{"formula": "ordered In0.25Al0.75P", "sg": "P-43m", "case": "Si interstitial, an ordered alloy, in the growth that favours it most, with chemical potentials relative to the elements of 0 eV for Si", "xc": "r²SCAN with HSE06 band edges", "remark": "a lower state may be missing; an unsure finite-size correction; not checked against measurements", "formation energy in the +3 charge state with the Fermi level at the valence band maximum [eV]": 0.99}
{"formula": "monoclinic HfO2", "sg": "P21/c", "case": "La on Hf's site next to Ta on Hf's site, in its lowest form at each charge", "xc": "r²SCAN", "remark": "not checked against measurements", "relaxation volume ΔV_rel of the +1 charge state, Fermi energy at the valence band edge [Å3]": 10.4, "relaxation volume in charge state +1 with the Fermi level at the conduction band minimum [Å3]": 11.2}
{"formula": "β-Si3N4(0001) with surface densities of 6.0 nm⁻² for NH2 and 6.0 nm⁻² for NH", "case": "band of the bend of CH bonded to two C and Ru (mixed with the wag of CH2 bonded to two C; the 3rd highest in wavenumber of 7 such; 2 modes per cell) at the reacting site after the step Ru(chd)(CO)3 → Ru(chd)(CO)2* + CO (chd = 1,3-cyclohexadiene), 1.5 nm² cell", "xc": "r²SCAN+rVV10", "remark": "such values missed their lab check in r2SCAN+rVV10; the product may have lower forms", "harmonic wavenumber of the lowest mode in the band [cm^-1]": 1129, "harmonic frequency ω of the band's highest-frequency mode [cm^-1]": 1155}
{"formula": "rutile TiO2 with 3 B substituting for Ti and 1 B interstitial per 12 formula units", "case": "lowest arrangement found, stress-free, space group P1, the ideal rutile cell's axes a ≤ b, single domain at 0 K and fixed strain", "xc": "GGA-PBEsol", "remark": "the same calculation in r2SCAN+rVV10 missed its lab check; the rutile cell is partly reconstructed; the rutile cell can't hold a distortion that may lower it; the cell is polar, so this may be a frozen ferroelectric's response; undoped rutile TiO2 comes out much too soft", "lowest principal static k-value": 37.6, "second-largest eigenvalue of the total (electronic + ionic) dielectric tensor": 40.1, "largest principal static dielectric constant": 61.3}
{"formula": "baddeleyite (zirconium(IV) oxide)", "case": "Cl at the O position neighboring F at the O position, charge +1, spin 1/2, on the O site with 3 Zr at a mean 2.09 Å and the O site with 3 Zr at a mean 2.09 Å, about C1 symmetry, nucleus: Zr with 7 O at 2.05 to 2.28 Å, 3.18 Å from the atom with the most spin", "xc": "PBEsol on HSE06 geometries", "site spin magnetisation (Voronoi-cell integration) [electrons]": 0.119}
{"formula": "gas-phase dissociative ionization e⁻ + BCl2(iPr-amd) → BCl2 + iPr-amd⁺ (rearranged) + 2 e⁻", "case": "iPr-amd: N,N'-diisopropylacetamidinato", "xc": "r²SCAN-D4//ωB97X-D3(BJ)", "remark": "not checked against measurements", "thermochemical reaction threshold ΔE(0 K) [eV]": 10.68}
{"formula": "α-cristobalite SiO2(101) surface with 2.4 OSi(CH3)3 and 2.4 OH groups per nm²", "case": "Mo atom (bonded to 5 Cl, and to O of the surface) of intact adsorbed MoCl5, coverage 0.61 per nm²", "xc": "r²SCAN on r²SCAN+rVV10 geometries", "remark": "one of several forms of this termination; less sure, as electrons probably drifted into a level that the hole pulls down", "Bader charge on Mo in the core-hole state, including the charge of the hole [e]": 1.73, "μ_spin(Mo) with the core hole [μ_B]": 0.86, "increase in the adsorbate's Bader electron population with the core hole (an overestimate of the charge transfer)": 0.56}
{"formula": "O-vacancy defect close to the Al2O3 (amorphous)/ZnO(11-20) heterointerface", "case": "2.3 Å into the ZnO from interface 1, at a site bonded to 4 Zn", "xc": "r²SCAN", "remark": "one site in one model; the same calculation in HSE06 missed its lab check", "+2/0 trap level above the ZnO valence band edge [eV]": 1.23}